Calculations on La₆RuIr₂Pt (R3) with r²SCAN yield a permittivity at 633 nm (ε1) of 4.6 and a permittivity at 633 nm (ε2) of 18.
With r²SCAN, we obtain for SrPd₄AlSn₂ (R3̄m) a permittivity at 633 nm (ε1) of -7.8 and a permittivity at 633 nm (ε2) of 11.
Calculations on Y₄Cu₂ZnAl (R3̄m) with r²SCAN yield a permittivity at 633 nm (ε1) of 0.47 and a permittivity at 633 nm (ε2) of 14.
Calculations on Ba₃Pt₇Cu₂ (R3̄m) with r²SCAN yield a permittivity at 633 nm (ε1) of -2.3 and a permittivity at 633 nm (ε2) of 28.
Calculations on NdFeSi (P4/nmm) with r²SCAN yield a permittivity at 633 nm (ε1) of 0.50 and a permittivity at 633 nm (ε2) of 14.
With r²SCAN, we obtain for Sc₂Mg₂Ag (I4/mmm) a permittivity at 633 nm (ε1) of -7.8 and a permittivity at 633 nm (ε2) of 14.
With r²SCAN, we obtain for TiRhPt (P6₃/mmc) a permittivity at 633 nm (ε1) of 15 and a permittivity at 633 nm (ε2) of 35.
Calculations on TiTaCu₂Si₄ (P4mm) with r²SCAN yield a permittivity at 633 nm (ε1) of 4.4 and a permittivity at 633 nm (ε2) of 31.
Calculations on Pr₃Tl (Pm3̄m) with r²SCAN yield a permittivity at 633 nm (ε1) of -10 and a permittivity at 633 nm (ε2) of 25.
Calculations on YMg₂Au₂Zn₂ (R3̄m) with r²SCAN yield a permittivity at 633 nm (ε1) of -9.9 and a permittivity at 633 nm (ε2) of 7.3.
With r²SCAN+rVV10, we obtain for Y₄Sb₂AsS (P2/m) a permittivity at 633 nm (ε1) of 7.9 and a permittivity at 633 nm (ε2) of 8.4.
Calculations on Ca₂RuIr₃Si₄ (P4̄m2) with r²SCAN yield a permittivity at 633 nm (ε1) of -1.9 and a permittivity at 633 nm (ε2) of 19.
Calculations on ScNiSn (Pnma) with r²SCAN yield a permittivity at 633 nm (ε1) of 3.7 and a permittivity at 633 nm (ε2) of 16.
With r²SCAN, we obtain for Fe₅B₂P (I4/mcm) a permittivity at 633 nm (ε1) of -1.8 and a permittivity at 633 nm (ε2) of 18.
Calculations on Mg₂Pd₃Cu₃ (Pmmm) with r²SCAN yield a permittivity at 633 nm (ε1) of -9.5 and a permittivity at 633 nm (ε2) of 18.
With r²SCAN, we obtain for Ni2AuGe4 (R-3m) a permittivity at 633 nm (ε1) of -3.3 and a permittivity at 633 nm (ε2) of 25.